Computed values

Ra2BaCl6 (P-3m1)
functional: r2SCAN0
calculated band gap: 7.57 eV

ordered Ba<sub>2</sub>NbW<sub>0.5</sub>Mo<sub>0.5</sub>O<sub>6</sub> (No. 141)
functional: r2SCAN
calculated band gap: 0.00 eV

Be1 Li1 Sb1 (No. 186)
functional: an optimally tuned hybrid with spin-orbit coupling
calculated band gap: 1.11 eV

Be2 Ca3 Cu2 P4 (No. 164)
functional: HSE06
calculated band gap: 0.35 eV

otavite (CdCO3) (R-3c)
functional: r2SCAN
calculated band gap: 3.47 eV

Al2 Li3 O12 P3 (No. 1)
functional: HSE06
calculated band gap: 7.07 eV

MgBe2O3 (P3m1)
functional: r2SCAN
calculated band gap: 5.49 eV

B1 Ga1 Hg1 S4 (No. 82)
functional: HSE06
calculated band gap: 2.49 eV

antiperovskite Fe3GaN (Pm-3m)
functional: PBE
calculated band gap: 0.00 eV

Ba2 Cu3 O6 Sr1 (No. 12)
functional: HSE06
calculated band gap: 2.81 eV

ordered Cs<sub>0.5</sub>Rb<sub>1.5</sub>HgF<sub>2</sub> (No. 99)
functional: HSE06
calculated band gap: 1.89 eV

Mg1 Pt1 (No. 198)
functional: PBE
calculated band gap: 0.00 eV

ordered Ba<sub>0.5</sub>Ca<sub>0.5</sub> (No. 221)
functional: PBE
calculated band gap: 0.00 eV

NbN (R-3m)
functional: PBE
calculated band gap: 0.00 eV
measured: NbN (δ, cubic, Fm-3m): band gap = 0 eV (a metal, no gap)

K2COS2·2H2O (C2)
functional: GW (G₀W₀@HSE06)
calculated band gap: 5.96 eV

Au1 S3 Ta1 (No. 63)
functional: HSE06
calculated band gap: 0.29 eV